DFT results

tetragonal TaSTe(001) (space group I-4m2, tetragonal), 10.4 Å thick | DFT-r2SCAN | theoretical band gap: 0.00 eV